Calculated properties

We ran r2SCAN+rVV10 on tetragonal MnGa(110)/hexagonal CdSe(11-20) and found that its closest atomic contact across the interface is 2.59 Å and its interface dipole barrier is 0.32 eV.

When cubic YbIn(100)/tetragonal SmSF(001) is calculated with r2SCAN+rVV10, the closest atomic contact across the interface is 2.88 Å and the interface dipole barrier is -1.69 eV.

When cubic Nb3Pt(110)/cubic CdSe(110) is calculated with r2SCAN+rVV10, the closest atomic contact across the interface is 2.57 Å and the interface dipole barrier is -0.65 eV.

When orthorhombic CrB4(100)/orthorhombic RuSb2(010) is calculated with r2SCAN+rVV10, the closest atomic contact across the interface is 2.33 Å and the interface dipole barrier is -1.00 eV.

When monoclinic NbAs2(001)/tetragonal ZnGeAs2(110) is calculated with r2SCAN+rVV10, the closest atomic contact across the interface is 2.43 Å and the interface dipole barrier is -1.17 eV.

When hexagonal Re(0001)/orthorhombic Sr3SiO(100) is calculated with r2SCAN+rVV10, the closest atomic contact across the interface is 2.51 Å and the interface dipole barrier is 3.09 eV.

We ran r2SCAN+rVV10 on Fm-3m Rh2P(110) on Pmc21 AlGaN2(100) [wurtzite (11-20)] and found that its closest atomic contact across the interface is 2.11 Å and its interface dipole barrier is 0.35 eV.

When Pnma TiB(001) on Fm-3m MgO(100) is calculated with r2SCAN+rVV10, the closest atomic contact across the interface is 2.04 Å and the interface dipole barrier is 1.39 eV.

We ran r2SCAN+rVV10 on P-3m1 TiSe2(0001) on Pmn21 AgCd2GaS4(110) and found that its closest atomic contact across the interface is 3.17 Å and its interface dipole barrier is -0.05 eV.

We ran r2SCAN+rVV10 on orthorhombic CoAsS(010)/cubic MgAl2O4(100) and found that its closest atomic contact across the interface is 1.94 Å.

When tetragonal IrO2(101)/orthorhombic SiSe2(110) is calculated with r2SCAN+rVV10, the closest atomic contact across the interface is 1.65 Å and the interface dipole barrier is 0.38 eV.

When cubic Cu(100)/tetragonal BaCu2O2(001) is calculated with r2SCAN+rVV10, the closest atomic contact across the interface is 2.06 Å and the interface dipole barrier is 2.00 eV.

We ran r2SCAN+rVV10 on I4/mmm TiAl3(112) on C2/c Ta2O5(100) and found that its closest atomic contact across the interface is 1.88 Å and its interface dipole barrier is -0.26 eV.

When I-43d Y2C3(100) on Pnma CaZrO3(010) is calculated with r2SCAN+rVV10, the closest atomic contact across the interface is 2.23 Å and the interface dipole barrier is 0.44 eV.

We ran r2SCAN+rVV10 on Fm-3m Co(111) on Pnma SrZnO2(001) and found that its closest atomic contact across the interface is 1.97 Å and its interface dipole barrier is 1.72 eV.

We ran r2SCAN+rVV10 on R-3m PdCoO2(01-12) on P63mc GaN(0001)A and found that its closest atomic contact across the interface is 1.94 Å and its interface dipole barrier is -0.45 eV.